Computed values

With PET-OMat-S (machine-learned potential), we obtain for Ni2InSb (space group Pmn21) (remark: doubtful: it relaxed to a cell whose proportions differ from the given one's by over 8%) a formation energy per atom of -0.1 eV per atom. Calculations on KLi2PS4 (space group I-42m) with PBE yield a calculated widest DOS gap near the Fermi level E_F of 2.420 eV and a calculated electronic gap between occupied and empty levels of 2.420 eV. Calculations on YSc2Al3N6 (space group Cm) with LDA yield an orientationally averaged effective hole mass (harmonic average) of 0.673 mₑ. With PBEsol, we obtain for HfTi2N3 (space group R32) a magnetization M of 0.0 μB per atom. Calculations on yttrium trichloride (space group C2/m) with LDA (remark: doubtful) yield a m_e* of 1.17 mₑ. Calculations on InAlO3 (space group R3c) with PBE yield a unit-cell edge length a of 5.199 Å, a c-axis lattice parameter of 13.54 Å, a ρ of 5.966 g/cm³, a mean nearest-neighbour (NN) spacing of 1.954 Å and a shortest interatomic contact of 1.911 Å. With PBE, we obtain for NbWS3Te (space group P3m1) (remark: doubtful) an electronic density of states near the Fermi level (within about 0.4 eV) of 0.486 states/eV per atom. Calculations on Pb_Sc (site 1 of 2) in ordered ScGa0.5Al0.5O3 (space group R3) (substituted fraction x = 1/8) with r2SCAN yield a calculated widest DOS gap near the Fermi level E_F of 2.122 eV and a calculated electronic gap between occupied and empty levels of 0.451 eV.